DFT results

4H-SiC, Ca replacing C (Ca_C), 4H, Ca displaced from the h C lattice site, +3 charge state, 1 unpaired electron, no free-carrier scattering, defect density 1×10²⁰ /cm³, directional average
functional: r2SCAN + T-matrix and Boltzmann transport
remark: this method missed its lab check on dopants that give free carriers; leaves out scattering by the defect's spin or reorientation; may not be converged in the phonon mesh; rough, as its electronic state depends on the k-points
LTC at 300 K with the defect modelled solely by its mass difference ΔM: 298 W/(m·K)